| formula | space group | system | functional | remark | result |
|---|---|---|---|---|---|
| NaC5AsO | R3m | - | DD-RSH-CAM with spin-orbit coupling | - | theoretical lowest direct band-to-band transition energy minus band gap in DD-RSH-CAM 0.60 eV |
| LiC6 | P6/mmm | - | r2SCAN meta-GGA | - | modulus of rigidity 126 GPa; tensile modulus 300 GPa |
| Ag2ZnGeS4(110) surface | P-42m | - | r2SCAN meta-GGA | - | surface energy γ 0.42 J m⁻² |
| phosphorus trifluoride | P63mc | - | HSE06 with spin-orbit coupling | - | conduction-band-edge spin splitting calculated with HSE06 0.000 meV; HSE06 band-gap energy (SOC included) 7.32 eV; spin splitting at the top of the valence band with the HSE06 hybrid functional 0.000 meV; coefficient of the k-linear term in the valence-band-edge spin splitting calculated with HSE06 0.01 eV Å; Eg^dir − Eg (HSE06+SOC) 0.16 eV; valley splitting Δv of the valence band edge at the HSE06 level 0.000 meV |
| V4N5 | P63/mmc | (10-12) surface | DFT (PBEsol) | - | WF 5.32 eV |
| FeOsO4 | I41md | - | r2SCAN+U | - | D_calc 8.06 g/cc; formation energy ΔEcp relative to the most competing phases 6 meV atom⁻¹ |
| CuAgAsP3 | P21 | temperature: 600, bands: hse06, carriers: holes, doping: 19 | strained cells' levels (r2SCAN, without spin-orbit coupling) | - | hole deformation potential 2.6 eV |
| RuSi | Pnma | - | r2SCAN meta-GGA | - | modulus of rigidity 115 GPa; tensile modulus 297 GPa |
| Mg2PdAgGeSb | P21/m | - | r2SCAN+rVV10, for the best-conducting or the mean polarisation | above a zero of ε1 at 1.92 eV that is too damped to count | ħω_p of the lowest plasmon (most conductive polarisation or polarisation average) 14.35 eV |
| CuMg2Se6 | Pnnm | wavelength: 555, thickness: 200 | r2SCAN+rVV10, for the best-conducting or the mean polarisation | above a zero of ε1 at 0.71 eV that is too damped to count | ħω_p of the lowest plasmon (most conductive polarisation or polarisation average) 18.53 eV |
| Mg6GeSb | P4/nmm | spin-orbit: if heavy | the Boltzmann equation for a metal (r2SCAN, scaled by Ziman's formula, with PBEsol's spin-orbit correction) | - | ρph(77 K) from Ziman's formula (r2SCAN, with any SOC correction) 2.34 μΩ-cm |
| Cs2RuOs(CN)6(110) surface | Fm-3m | - | r2SCAN+rVV10 | - | surface energy γ 1.07 J m⁻² |
| HgCd2ZnSe4 | I-4 | - | r2SCAN+rVV10 | - | B0 57 GPa |
| LiLa2AuO6 | P21/c | - | r2SCAN meta-GGA | - | E_form -2.30 eV atom⁻¹ |
| ZnGa3 | Cm | spin-orbit: if heavy | linear response in r2SCAN | - | λe-ph 0.51 |
| Cs3AsTe4(111) surface | Pnma | - | r2SCAN+rVV10 | - | surface energy γ 0.23 J m⁻² |
| LiCuCr4Te8 | F-43m | - | r2SCAN meta-GGA | - | maximum magnetic moment on an individual atom 3.10 Bohr magnetons; saturation magnetisation μ_0M_s 0.35 T; absolute spin polarisation at the Fermi level 35 %; energy gain of the FM state over the most stable alternative spin configuration 26 meV per magnetic atom |
| ZrTi2 | C2/m | - | r2SCAN meta-GGA | - | rms electron velocity at the Fermi level 3.02 10⁵ m/s; a-axis plasma frequency 3.03 eV; plasma energy along the b direction 3.83 eV; ωp (E ∥ c) 3.56 eV |
| metaboric acid | Pna21 | - | r2SCAN meta-GGA | - | hydrostatic piezoelectric coefficient dh 6.4 pC/N; lowest principal piezoelectric d coefficient (E ∥ polar axis) -10.5 pC/N; maximum shear piezoelectric coefficient 22.3 pC/N; maximum thickness-shear mode (TSM) coupling k² 26.7 %; clamped piezoelectric film sensing FoM 15.2 GV/m |
| LiAuGa2 | Fm-3m | (111) surface | r2SCAN meta-GGA | - | surface energy γ 0.49 J m⁻² |
| CaBi2O4 | C2/m | - | r2SCAN meta-GGA | - | D_calc 7.06 g/cc; formation energy ΔEcp relative to the most competing phases 29 meV atom⁻¹; cohesion energy 4.42 eV atom⁻¹ |
| Si2TeS3 | P21 | - | HSE06 hybrid DFT | - | theoretical lowest direct bandgap 3.04 eV; theoretical SOC-corrected band gap 2.93 eV |
| Sr6Mn5O16 | Cmce | - | r2SCAN+U | - | E_form -2.59 eV atom⁻¹ |
| MgFe2As2 | P-4m2 | - | r2SCAN meta-GGA | - | maximum magnetic moment on an individual atom 2.97 Bohr magnetons; saturation magnetisation μ_0M_s 0.00 T; energy gain of the FM state over the most stable alternative spin configuration -233 meV per magnetic atom |